First-principles data

Pb2MgO2Cl2 [C2/m, #12] | r2SCAN+rVV10 | 3p-projected electron count per Cl site in the occupied bands 5.6 | barycentre of the filled part of the Cl 3p band referenced to the valence band edge Ev -2.54 eV
Pd8SiTe2 [C2/m, #12] | r²SCAN | intensity reflection coefficient at 450 nm 46 % | intensity reflection coefficient at 550 nm 53 % | intensity reflection coefficient at 633 nm 56 % | intensity reflection coefficient at 650 nm 57 %
AgSiF5 [C2/c, #15] | r²SCAN | single-crystal elastic constant C44 15.6 GPa | single-crystal elastic constant C55 32.9 GPa | single-crystal elastic constant C66 1.6 GPa | single-crystal elastic constant C15 11.3 GPa | single-crystal elastic constant C25 -3.9 GPa | single-crystal elastic constant C35 19.8 GPa
C8H8O14P2Sn4 [P21/c, #14] | r2SCAN+rVV10 | distance to the convex hull 174 meV per atom | cohesive energy 5.03 eV per atom | density 3.29 g/cm³ | ΔEf with SOC -1.106 eV per atom
C10H26Cl2MgN6O8 [P-1, #2] | r2SCAN+rVV10 | E_form -0.67 eV per atom
Sc6ZrS8 [Fm-3m, #225] | r²SCAN | mean Sc Bader volume 10.5 Å3 | mean Zr Bader volume 13.6 Å3 | mean S Bader volume 25.3 Å3
ScCoIn [Cmcm] | r²SCAN | 3d-projected electron count per Sc site in the occupied bands 1.9 | mean energy of the filled scandium 3d states measured from the Fermi level -1.71 eV | 3d-projected electron count per Co site in the occupied bands 7.8 | mean energy of the filled cobalt 3d states measured from the Fermi level -2.00 eV | 5s-projected electron count per In site in the occupied bands 1.2 | mean energy of the filled indium 5s states measured from the Fermi level -6.17 eV
molybdenum trioxide [Pc, #7] | r²SCAN | G 27.3 GPa | tensile modulus 64.5 GPa | Poisson ratio 0.18 | density 4.40 g/cm³ | bulk modulus 32.2 GPa | elastic anisotropy (universal index) 3.2 [experiment: MoO3 (Pnma): density = 4.69 g/cm³ (298 K)]
C5H6N2S [C2/c, #15] | r2SCAN+rVV10 | conduction-band effective mass 8.00 m₀
Ni2PtCu2Ga2 [C2/m, #12] | r²SCAN | single-crystal elastic constant C44 87.9 GPa | single-crystal elastic constant C55 50.8 GPa | single-crystal elastic constant C66 84.9 GPa | single-crystal elastic constant C15 -26.1 GPa | single-crystal elastic constant C25 7.3 GPa | single-crystal elastic constant C35 10.8 GPa
Ca4InGa2 [R-3m] | r²SCAN | intensity reflection coefficient at 450 nm 59 % | intensity reflection coefficient at 550 nm 59 % | intensity reflection coefficient at 633 nm 60 % | intensity reflection coefficient at 650 nm 60 %
CrMnZn [Imm2, #44] | r²SCAN | volume-normalised absorption cross-section of a small spherical particle in water over 400–700 nm 9.3 μm²/μm³ | volume-normalised absorption cross-section of a small spherical particle in water over 700–1350 nm 4.3 μm²/μm³
NbVW2S8 [Pmm2] | r2SCAN+rVV10 | Nb spin moment magnitude (with SOC) 0.15 Bohr magnetons | V spin moment magnitude (with SOC) 0.63 Bohr magnetons
RhIrZnGe [F-43m] | r²SCAN | Fermi-level DOS including spin-orbit effects 0.46 per eV per atom
Sc2ZrN2 [Immm, #71] | r²SCAN | intensity reflection coefficient at 450 nm 31 % | intensity reflection coefficient at 550 nm 44 % | intensity reflection coefficient at 633 nm 51 % | intensity reflection coefficient at 650 nm 52 %
C12H8O4Pb [C2/c, #15] | r2SCAN+rVV10 | conduction-band effective mass along b 0.81 m₀ | effective electron mass at 13° to the a* axis 1.2 m₀ | conduction-band effective mass at 13° from the c axis 2.2 m₀
Y6SbTe3Se2 [C2/m, #12] | r2SCAN+rVV10 | bare intraband plasma frequency ħω_p 3.34 eV | smallest principal value of unscreened ħω_p 2.58 eV | lowest-energy plasmon 16.08 eV | plasmonic quality factor −ε1/ε2 at 633 nm 0.17 | solar absorptance αs (opaque) 51 % | T_vis of a 10 nm film 67 %
AgZnSn [I4/mmm, #139] | r²SCAN | intensity reflection coefficient at 450 nm 77 % | intensity reflection coefficient at 550 nm 75 % | intensity reflection coefficient at 633 nm 77 % | intensity reflection coefficient at 650 nm 78 %
ScTi3Zn4 [P4/mmm] | r²SCAN | Vzz(Sc) -0.31 ×10²¹ V/m² | EFG asymmetry parameter η at the Sc site 0.04 | Sc quadrupolar coupling constant CQ (absolute value) 1.65 MHz | max. NQR freq. (Sc) 0.353 MHz | Vzz(Zn) -0.94 ×10²¹ V/m² | EFG asymmetry parameter η at the Zn site 0.10
Cs2CdMnCl6 [Fm-3m, #225] | r2SCAN+U+rVV10 shifted to the HSE06 gap | long-wavelength index of refraction 1.80 | clamped-ion dielectric permittivity ε(∞) 3.25 | index of refraction n for 589 nm light 1.84 | Abbe number Vd 33 | energy at which direct absorption first reaches 1 per micrometre 4.52 eV | theoretical absorption threshold measured from the band-gap energy 1.19 eV
NaBaPdF6 [C2, #5] | r²SCAN | spin splitting between the valence band edges 1.08 eV | energy separation between the spin-up and spin-down conduction band minima 0.47 eV
Cs2PtU3O12 [R-3m, #166] | HSE | theoretical Eg 2.97 eV
Mg4AgIn5 [P4/mmm, #123] | r²SCAN | DOS at the Fermi level 0.33 per eV per atom
Ba4PdAg2 [C2/m] | r²SCAN | closest Ag–Ag contact distance 2.89 angstrom | minimum Ba–Pd interatomic distance 3.17 angstrom
ErBi2O4Cl [P4/mmm, #123] | r2SCAN shifted to the HSE06 gap | index of refraction at 589 nm for light polarized perpendicular to the c-axis 2.32 | RI at 589 nm (along c) 2.25
Y5SbS5 [C2/m, #12] | r2SCAN+rVV10 | minimum Y–S interatomic distance 2.72 angstrom | minimum Y–Sb interatomic distance 2.83 angstrom
Li3Np2ZrS6 [C2/m, #12] | r²SCAN | Np spin moment magnitude (with SOC) 3.47 Bohr magnetons | Zr spin moment magnitude (with SOC) 0.35 Bohr magnetons
HfAgIn [Pmmn] | r²SCAN | plasma energy 4.18 eV | root-mean-square Fermi velocity 4.76 ×10⁵ m/s | ρ0λ product 14.4 ×10⁻¹⁶ Ω m² | minimum plasma frequency 3.54 eV | max. plasma freq. 4.50 eV | ρ0λ along the best axis 12.2 ×10⁻¹⁶ Ω m²
Pt2TaAl [P4/mmm] | r²SCAN | E_form -0.84 eV per atom
La5YAs6 [C2/m] | r2SCAN+rVV10 | single-crystal elastic constant C11 131 GPa | single-crystal elastic constant C12 37.9 GPa | single-crystal elastic constant C13 50.3 GPa | single-crystal elastic constant C22 131 GPa | single-crystal elastic constant C23 50.6 GPa | single-crystal elastic constant C33 118 GPa
PtRhF6 [P-1, #2] | r²SCAN | bulk modulus B0 57 GPa
HfCoCu [Cmcm, #63] | r²SCAN | DOS at the Fermi level 0.73 per eV per atom